- α-quartz SiO2 in P3221, As on Si's site next to N on O's site, charge +1, spin 1/2, about C1 symmetry, nucleus: O with 2 Si at 1.60 to 1.62 Å, 2.67 Å from the atom with the most spin: r²SCAN on HSE06 geometries ¹⁷O nuclear quadrupole coupling e²Qq/h -4.99 MHz, ∫(ρ↑ − ρ↓) dV over the atom's Voronoi cell 0.051 electrons
- ordered Hf$_{0.5}$Zr$_{0.5}$O$_{2}$ in No. 7, hafnium-site titanium (Ti$_{Hf}$), polar orthorhombic phase, Hf and Zr in alternate (001) planes, charge +2, spin 1, about C1 symmetry, nucleus: O with 2 Zr at 2.19 to 2.31 Å, 1 Ti at 2.21 Å and 1 O at 2.49 Å, with the most spin: r²SCAN on HSE06 geometries (remark: a lower, rearranged state exists) ¹⁷O nuclear quadrupole coupling e²Qq/h -12.4 MHz, ∫(ρ↑ − ρ↓) dV over the atom's Voronoi cell 0.770 electrons